DFT results

hexagonal B$_{20}$Sc$_{11}$Tl$_2$ (P$\bar{6}$m2)
functional: r²SCAN
volume: 11 Å³/atom

rhombohedral AcBi$_3$CsK$_3$S$_8$ (R$\bar{3}$m)
functional: r2SCAN+rVV10
volume: 29 Å³/atom

hexagonal C$_3$IrW$_4$ (P$\bar{6}$m2)
functional: r²SCAN
volume: 12 Å³/atom

hcp Xe (P63/mmc)
functional: rev-vdW-DF2
volume: 60 Å³/atom